First-principles data

NbW3 (P4/mmm); PBEsol, fully quasi-harmonic; PBEsol orientation-averaged coefficient of linear thermal expansion α at room temperature in the full quasiharmonic approximation 4.7 ppm/°C
LaNi5P3 (Cmcm); PBEsol; PBEsol orientation-averaged coefficient of linear thermal expansion α at room temperature in the full quasiharmonic approximation 11.1 ppm/°C; PBEsol percentage of the other modes' thermal expansion cancelled at room temperature by phonons that stiffen on expansion 0.0 %
Ho2InGe2 (P4/mbm); PBEsol; PBEsol orientation-averaged coefficient of linear thermal expansion α at room temperature in the full quasiharmonic approximation 16.4 ppm/°C; PBEsol percentage of the other modes' thermal expansion cancelled at room temperature by phonons that stiffen on expansion 0.0 %
Li2Ti3CuBi3 (P6_3/mcm); PBEsol; PBEsol orientation-averaged coefficient of linear thermal expansion α at room temperature in the full quasiharmonic approximation 17.8 ppm/°C; PBEsol percentage of the other modes' thermal expansion cancelled at room temperature by phonons that stiffen on expansion 0.0 %; mismatch between the PBEsol mean linear thermal expansion coefficient at room temperature and 21 × 10⁻⁶ K⁻¹ 4.7 ppm/°C
LiSi (I4_1/a); PBEsol; PBEsol orientation-averaged coefficient of linear thermal expansion α at room temperature in the full quasiharmonic approximation 17.0 ppm/°C; PBEsol percentage of the other modes' thermal expansion cancelled at room temperature by phonons that stiffen on expansion 0.0 %; PBEsol Bα² (bulk modulus B at 0 K, mean linear CTE α at room temperature) 13.5 J/(m³ K²)
LaB2C2 (P4/mbm); PBEsol, fully quasi-harmonic; PBEsol orientation-averaged coefficient of linear thermal expansion α at room temperature in the full quasiharmonic approximation 5.4 ppm/°C
Ga3Al4Si3As6 (R3m); PBEsol; PBEsol orientation-averaged coefficient of linear thermal expansion α at room temperature in the full quasiharmonic approximation 3.2 ppm/°C; PBEsol percentage of the other modes' thermal expansion cancelled at room temperature by phonons that stiffen on expansion 49 %
Er2AlSi2 (Immm); PBEsol, fully quasi-harmonic; PBEsol orientation-averaged coefficient of linear thermal expansion α at room temperature in the full quasiharmonic approximation 10.9 ppm/°C
YCuAl (P-62m); PBEsol; PBEsol orientation-averaged coefficient of linear thermal expansion α at room temperature in the full quasiharmonic approximation 13.2 ppm/°C; PBEsol percentage of the other modes' thermal expansion cancelled at room temperature by phonons that stiffen on expansion 0.0 %
ScZr5 (P-62m); PBEsol; PBEsol orientation-averaged coefficient of linear thermal expansion α at room temperature in the full quasiharmonic approximation 6.7 ppm/°C; PBEsol percentage of the other modes' thermal expansion cancelled at room temperature by phonons that stiffen on expansion 0.0 %
Sc3P2 (Pnma); PBEsol; PBEsol orientation-averaged coefficient of linear thermal expansion α at room temperature in the full quasiharmonic approximation 10.1 ppm/°C; PBEsol percentage of the other modes' thermal expansion cancelled at room temperature by phonons that stiffen on expansion 0.0 %
TaH2 (Fm-3m); PBEsol, fully quasi-harmonic; PBEsol orientation-averaged coefficient of linear thermal expansion α at room temperature in the full quasiharmonic approximation 5.9 ppm/°C
TmMgZn2 (Fm-3m); PBEsol; PBEsol orientation-averaged coefficient of linear thermal expansion α at room temperature in the full quasiharmonic approximation 16.9 ppm/°C; PBEsol percentage of the other modes' thermal expansion cancelled at room temperature by phonons that stiffen on expansion 0.0 %; mismatch between the PBEsol mean linear thermal expansion coefficient at room temperature and 21 × 10⁻⁶ K⁻¹ 5.3 ppm/°C
Nb3Ga2 (P4/mbm); PBEsol; PBEsol orientation-averaged coefficient of linear thermal expansion α at room temperature in the full quasiharmonic approximation 7.4 ppm/°C; PBEsol percentage of the other modes' thermal expansion cancelled at room temperature by phonons that stiffen on expansion 0.0 %; PBEsol Bα² (bulk modulus B at 0 K, mean linear CTE α at room temperature) 9.1 J/(m³ K²)
PaIr3 (Pm-3m); PBEsol, fully quasi-harmonic; PBEsol orientation-averaged coefficient of linear thermal expansion α at room temperature in the full quasiharmonic approximation 6.5 ppm/°C
ordered Ba0.75Sr0.25 (P6_3/mmc); PBEsol; PBEsol orientation-averaged coefficient of linear thermal expansion α at room temperature in the full quasiharmonic approximation 21.4 ppm/°C; PBEsol percentage of the other modes' thermal expansion cancelled at room temperature by phonons that stiffen on expansion 0.0 %